Computed values

crystal; symmetry; system; method; remark; result
MgPd3Cu2; -; film, in (10-10) orientation,, thickness ≈ 7 Å, indexed as {211} in the underlying cubic cell, Ni substituted for the outermost Cu; GGA-PBEsol; -; work function 4.97 eV
SrHN; Cmcm; (0 0 1) surface plane, thickness t = 8.1 Å; GGA-PBEsol; -; ionization potential (IP) 2.60 eV
Ni5ZnP; P4/mmm; -; r²SCAN; -; "lattice constant a 3.561 Å; c 6.204 Å"
Mg2NiO3; P-3m1; neutral Mg vacancy, 54-atom cell; HSE; -; "computed widest DOS gap near the Fermi level EF 2.896 eV; computed gap between the highest occupied and lowest unoccupied levels 0.381 eV; cell spin magnetic moment 16 Bohr magnetons; highest spin moment of any atom 1.727 Bohr magnetons"
MgB4; Pnma; Ru_Mg defect, 1 of 8 replaced; TASK; doubtful: the moment doesn't fit the electron count, so bands are partly filled on this k-mesh; "cell spin magnetic moment 0.905 Bohr magnetons; highest spin moment of any atom 0.814 Bohr magnetons"
TaPt; P4/nmm; Pd_Pt defect, 1 of 16 replaced; r²SCAN+rVV10; -; substitution energy 0.52 eV
SrSc2FeO6; R-3; V_Sc (q = 0) defect, relative to the pure elements, supercell of 30 atoms; r²SCAN+rVV10; doubtful: it includes the strain energy of another functional's geometry; E_f 7.23 eV
CoRhAs2; Pmn21; -; DFT-LDA; -; computed band gap 0.00 eV
CaGa2SnO6; R-3; -; SevenNet-0 (machine-learned potential); -; ΔEf -2.08 eV atom⁻¹
WMoCu2Al8; P312; Zn substituting for Al (next to 6 Al, 3 Cu and 3 W), 1 in 24; vdW-DF3-opt1; doubtful: it includes the strain energy of another functional's geometry; substitution energy 0.44 eV
BaSbAs; P3m1; (11-20) surface plane, thickness t = 14.4 Å; HSE; -; density of states within about 0.2 eV of the Fermi energy 0.368 states/eV per atom
Ca2FeIr4Ge3; P-4m2; -; DFT-LDA; not the ground state; "density of states within about 0.4 eV of the Fermi energy 0.574 states/eV per atom; spin polarization P close to the Fermi level -24.83 %; highest spin moment of any atom 2.606 Bohr magnetons"